## YInS3 [Cm]
DD-r2SCANH results
computed band-gap energy: 2.41 eV

## ScZr2MgN [P4/mmm], on the lattice of ScZr2ZnN
HSE06 results
computed band-gap energy: 0.00 eV

## MgMnPt₂ [Pmmm]
rSCAN results
computed band-gap energy: 0.00 eV

## VWN2 [Pmm2]
HSE06 results
computed band-gap energy: 0.00 eV

## La₂CuAuZn₄Ge₂ [Amm2]
PBEsol results
computed band-gap energy: 0.00 eV

## BaSr₂Al₄O₉ [R3̄m]
r2SCAN results
computed band-gap energy: 4.28 eV

## CsAuCdSe₂ [Cmme], +1.5% (001) biaxial strain
RS-DDH results
computed band-gap energy: 3.14 eV

## PdCuGa₂ [Fm3̄m]
HISS results
computed band-gap energy: 0.00 eV

## AgCuGa₂O₄ [P6̄m2], 1.5 GPa
RS-DDH results
computed band-gap energy: 1.98 eV

## HfAuCuAl [F-43m], on the lattice of HfIrCuAl
r2SCAN results
computed band-gap energy: 0.00 eV

## LiPdAl₂ [Fm3̄m]
HISS results
computed band-gap energy: 0.00 eV

## Ga6Sb3SeS2 [C2/m]
r2SCAN results
computed band-gap energy: 0.00 eV

## GaAl₂P₂As [P3m1], +2.25% biaxial strain parallel to (0001), zero out-of-plane strain
M06-SX results
computed band-gap energy: 2.16 eV

## TaWV₂S₈ [P3m1]
vdW-DF-cx results
computed band-gap energy: 0.00 eV

## TaPt₈ [I4/mmm]
HSE12 results
computed band-gap energy: 0.00 eV

## MgAg₂SnSe₄ [I4̄2m], -0.5% (100) biaxial strain
HSE06 results
computed band-gap energy: 1.05 eV

## Cd₄ZnS₃Se₂ [Imm2]
r2SCAN results
computed band-gap energy: 1.23 eV

## Ir3Ga [P4/mmm]
LDA results
computed band-gap energy: 0.00 eV

## InGaPAs [P222₁]
HSE06 results
computed band-gap energy: 1.14 eV

## ScNi₄Cu [F4̄3m], 2 GPa
HSE06 results
computed band-gap energy: 0.00 eV

## GeSiO4 [Cmmm], at 8 GPa
PBEsol results
computed band-gap energy: 3.43 eV

## InN [F-43m], +0.8% biaxial strain in the (001) plane
HSE06 results
computed band-gap energy: 0.48 eV
measured: unstrained InN (zincblende, F-43m): band gap 0.61 eV (direct)

## monoclinic indium monoselenide, under +1.12% shear between [010] and [100]
HSE06+D3(BJ) results
computed band-gap energy: 1.37 eV
measured: unstrained InSe (γ, R3m): band gap 1.29 eV

## NbNiCo₄ [F4̄3m], in the NbRhCo₄ lattice
HSE06 results
computed band-gap energy: 0.00 eV

## AlGaP2O8 [C2]
GAM results
computed band-gap energy: 4.74 eV

## CsNaSeF₆ [P312]
DD-r2SCANH results
computed band-gap energy: 8.61 eV

## WAlSe₃S [Amm2]
r2SCAN results
computed band-gap energy: 0.00 eV

## InAl₅As₃Sb₃ [P3m1], -1.5% (112̄0) biaxial strain
sX-LDA results
computed band-gap energy: 0.64 eV

## Ca₂RuRhN₂ [Pmmm]
LDA results
computed band-gap energy: 0.00 eV

## HfCuAl2 [C2/m]
r2SCAN results
computed band-gap energy: 0.00 eV

## VSSe [P3m1]
r2SCAN+D3(BJ) results
computed band-gap energy: 0.00 eV

## BaCaZn₂Si₂ [P3̄m1], in the BaCaZn₂Ge₂ lattice
HSEsol results
computed band-gap energy: 0.00 eV